bare TiN(100), (benzene)(1,3-cyclohexadiene)ruthenium adsorbed on a full inhibitor layer of aniline (bound by aniline → C6H6N* + ½ H2; 4.5 per nm²), 1.78 nm² cell, gas at 10 Pa; transition-state theory on optB88-vdW//r2SCAN+rVV10 (remark: not checked against measurements; with estimated vibrations); log10 of the equilibrium fractional coverage by the intact molecule at 250 °C, ignoring reactions -8.1
clean (111) surface of copper, bis(cyclopentadienyl)cobalt adsorbed, simulation cell cross-section 0.88 nm²; transition-state theory on r2SCAN+rVV10; molecular desorption activation energy from the local Arrhenius slope at 250 °C 1.02 eV; log10 A (s⁻¹), molecular desorption, 250 °C 17.0; log10 of the rate coefficient for molecular desorption in s⁻¹ at 150 °C 4.9; log10 of the rate coefficient for molecular desorption in s⁻¹ at 250 °C 7.2; log10 of the rate coefficient for molecular desorption in s⁻¹ at 350 °C 8.8; log10 of the rate coefficient for molecular desorption in s⁻¹ at 450 °C 9.9
initially bare amorphous Al2O3, after replacing 5.4 O per nm² by 2 Cl each, reaction O(surface) + 2 HCl(g) → 2 Cl(surface) + H2O(g), 1.11 nm² cell; r2SCAN+rVV10 (remark: not checked against measurements; a rebuilt layer, which a real surface needn't reach; one patch of a glass that a learned potential made); average reaction energy from zero to this coverage -0.82 eV; mean energy change of the reaction on going from 2.7 nm⁻² to this coverage -0.09 eV
HZO (space group Pc), germanium substituting for hafnium (GeHf), polar orthorhombic phase, Hf and Zr in alternate (001) planes, charge -1, spin 1/2, about C1 symmetry, nucleus: Hf with 7 O at 2.07 to 2.26 Å, 3.49 Å from the atom with the most spin; PBEsol on HSE06 geometries (remark: this charge is never the stable one; the isotropic part lacks core polarization); isotropic hyperfine coupling constant of ¹⁷⁷Hf 7.58 MHz; ¹⁷⁷Hf anisotropic hyperfine parameter b (A∥ = a + 2b) 1.02 MHz
surface decomposition of CH3CHCH3* to CH3CCH3* + H* on the Si termination of TiSi2(111) in the C54 phase; harmonic transition-state theory on rev-vdW-DF2 (remark: this method missed its lab check on barriers); log10 of the forward rate constant in s⁻¹ at 200 °C 4.3; log10 of the forward rate constant in s⁻¹ at 300 °C 5.8; log10 of the forward rate constant in s⁻¹ at 400 °C 6.9; log10(k_rev/s⁻¹) at 300 °C, per site at unit coverages 10.3
interstitial H in amorphous Ga2O3, 180-atom sample no. 7, Fermi level at the conduction band minimum, against ½H2; HSE (remark: a learned potential made the glass; not checked against measurements); formation energy E^f[X^q] of the lowest-energy site, q = +1 -0.25 eV; ΔEf(q = -1) at the lowest-energy site, with q = -1 limited to the hydride 0.33 eV
TaSi2 (space group P6222), Mo on Ta's site; r²SCAN (remark: not checked against measurements); E_sol(Mo), μ_Mo = E_bulk(Mo), μ_Ta = E_bulk(Ta) 0.22 eV
gas-phase dissociation Co(C2Me2)(CO)(NO) → Co(C2Me2)(NO) + CO, C2Me2: 2-butyne; r2SCAN-D4//ωB97X-D3(BJ) (remark: not checked against measurements); bond dissociation energy at 0 K 2.06 eV
an isolated pair of neutral Br and Pd atoms, lowest electronic state found, classical scattering by the repulsive part of the potential, by centre-of-mass energy; scalar-relativistic MP2 (remark: not checked against measurements); momentum-transport cross section for collisions at 100 eV 4.49 Å²; momentum-transport cross section for collisions at 300 eV 2.95 Å²; momentum-transport cross section for collisions at 1000 eV 1.65 Å²
O vacancy near the interface of HfO2/SiO2 on the (001) surface of Si, 1.6 Å into the amorphous HfO2 from interface 2, the first interface of SiO2 with HfO2, total charge +1, reaction: H in the O vacancy → the vacancy + H on a nearby anion; HISS + transition-state theory with a kT/h prefactor (remark: one path at one site in one model; not checked against measurements); log10 of the zero-point-energy-corrected forward reaction frequency in Hz (s⁻¹) at 125 °C -25.7; log10 of the zero-point-energy-corrected forward reaction frequency in Hz (s⁻¹) at 400 °C -9.7; log10 of the ZPE-corrected reverse rate constant in s⁻¹ at 125 °C 4.5; log10 of the ZPE-corrected reverse rate constant in s⁻¹ at 400 °C 8.2
bare (110) face of RuAl, Cl atom (bonded to 2 Al and 2 Ru of the surface) of reacted PCl3 (split into P (on Al and Ru) and 3 × Cl (on Al and Ru)), surface concentration Γ = 1.00 nm⁻²; PBEsol ΔSCF on r2SCAN+rVV10 geometries (remark: not checked against measurements; other products may be lower); chemical shift of the chlorine 2p3/2 binding energy relative to chlorine bonded to phosphorus in PCl3 vapour, corrected by adding the work function of the adsorbate-free surface -2.58 eV
H-passivated Si(110), reaction Si2H6(g) + H* → Si2H5* + H2(g) (exchange with a surface group; the molecule's Si atom gives one of its own H atoms to the leaving group, and takes the surface's) at a surface Si atom, periodic surface cell, 1.25 nm²; rev-vdW-DF2//r2SCAN+rVV10 (remark: not checked against measurements); Ea from the adsorbed state 2.02 eV; ETS relative to separated reactants 1.78 eV; energy barrier of the reverse surface reaction, from adsorbed products 2.10 eV; Ea,overall incl. desorption (largest energy increase from any state to a later one) 2.02 eV